Calculated properties

Q: What does LDA give for cubic Ta (Im3̄m, #229)?
A: The D(E) averaged from about 0.4 eV below to about 0.4 eV above EF is 1.317 states/eV per atom.

Task: estimate the PBEsol result for Lu3InS6 (R-3).
Answer: ΔHf -1.63 eV/atom

Q: What does HSE06 give for the (001) facet of tetragonal Nb₂VAu₂ (I4/mmm, #139) (7.6 Å thin film)?
A: The calculated E_gap is 0.00 eV.

Task: estimate the r2SCAN+SOC result for the (110) facet of tetragonal Ir₃ZnGa₂ (P4/mmm, #123) (6.4 Å thin film) (remark: doubtful: it includes the strain energy of another functional's geometry).
Answer: surface formation energy 1.82 J m⁻²

Q: What does SG4 give for the (010) facet of monoclinic Pt₃S₂Se₂Te₂ (Cm, #8) (3.8 Å thin film) (remark: doubtful: it includes the strain energy of another functional's geometry)?
A: The surface formation energy is 0.51 J m⁻².

Task: estimate the PBEsol result for the (010) facet of monoclinic LiMnF₄ (P2₁/c, #14) (4.6 Å thin film).
Answer: surface formation energy 0.31 J m⁻²

Q: What does HISS give for orthorhombic Ca₂Ni (Cmcm, #63)?
A: The calculated E_gap is 0.00 eV.

Q: What does rVV10 give for triclinic Y₂Ga₂ICl₇ (P1, #1)?
A: The crystal density is 3.067 g/cm³, the ⟨dNN⟩ is 2.719 Å, the cell parameter a is 7.361 Å, the lattice constant b is 7.414 Å, the c-axis length is 8.129 Å and the average distance from I to its 3 nearest neighbors is 3.088 Å.

Task: estimate the MACE-MPA-0 (machine-learned potential) result for monoclinic Sr₂CaPbSe₄ (P2/m, #10).
Answer: volume 29.9 A^3/atom

Q: What does rVV10 give for a neutral missing Ca atom in trigonal CaH₂O₂ (P3̄m1, #164) (simulation box of 45 atoms) (remark: doubtful: the result may have an error that comes from the set-up or the analysis)?
A: The highest spin moment of any atom is 0.089 μ_B.

Task: estimate the r2SCAN result for a vanadium atom occupying a Mo lattice site (site 2 of 2) in beta-MgMoO₄ (1-in-4 replacement).
Answer: total spin magnetic moment of the cell 1 μ_B and highest spin moment of any atom 0.414 μ_B

Task: estimate the vdW-DF result for the (001) facet of monoclinic BaTiO₃ (P2₁/m, #11) (12.6 Å thin film).
Answer: ionization potential 4.89 eV

Q: What does PET-OMat-S (machine-learned potential) give for In substituting for Pd in Ag2PdSn (P-6m2) (1 in 9)?
A: The substitution energy is -0.91 eV.

Q: What does AM05 give for a Na atom occupying a Ti lattice site in Ni3Sn-type Ti₃In (with 5.56% sodium)?
A: The D(E) averaged from about 0.4 eV below to about 0.4 eV above EF is 1.295 states/eV per atom.

Task: estimate the GW (G₀W₀@r2SCAN) result for orthorhombic GeSi₄O₁₀ (F222, #22).
Answer: calculated largest energy gap near the Fermi level 9.102 eV and calculated ε(lowest unoccupied) − ε(highest occupied) 9.102 eV

Q: What does rVV10 give for a sheet of Sn2PtSe6 (P-31m) (4 layers)?
A: The conduction band minimum below the vacuum level is 4.93 eV.

Q: What does MACE-MPA-0 (machine-learned potential) give for tetragonal RhPd₄Ni₄ (I4/mmm, #139)?
A: The ΔHf is 0.04 eV/atom.

Q: What does PBEsol give for neutral antisite As on the Al sublattice (site 4 of 7) in monoclinic InAl₇P₆As₂ (Cm, #8) (simulation box of 32 atoms)?
A: The calculated ε(lowest unoccupied) − ε(highest occupied) is 0.000 eV.

Task: estimate the v2-sregTM result for a Ca atom occupying a Zr lattice site in WC-type ZrTe (with 12.5% calcium).
Answer: D(E) averaged from about 0.4 eV below to about 0.4 eV above EF 0.588 states/eV per atom

Q: What does r2SCAN give for the (001) facet of orthorhombic SrO₂ (Immm, #71) (9.7 Å thin film)?
A: The calculated E_gap is 2.38 eV.

Q: What does r2SCAN+SOC give for an In atom occupying a Cd lattice site in tetragonal Ba₂CdH₆ (I4/mmm, #139) (1-in-5 replacement)?
A: The substitution energy is 1.09 eV.

Task: estimate the PBEsol result for the (112̄0) facet of rhombohedral In₃Se (R3̄m, #166) (3.9 Å thin film).
Answer: D(E) averaged from about 0.2 eV below to about 0.2 eV above EF 0.341 states/eV per atom

Task: estimate the HSE06 result for a Hf atom occupying a Sc lattice site (site 1 of 2) in orthorhombic MgSc₂SnN₄ (Pmm2, #25) (1-in-8 replacement).
Answer: calculated largest energy gap near the Fermi level 1.418 eV and calculated ε(lowest unoccupied) − ε(highest occupied) 0.000 eV

Q: What does MACE-MPA-0+D3(BJ) (machine-learned potential) give for a P atom occupying a S lattice site (site 1 of 3) in trigonal Cd₂Zn₄S₃Se₃ (P3m1, #156) (1-in-12 replacement)?
A: The substitution energy is 1.38 eV.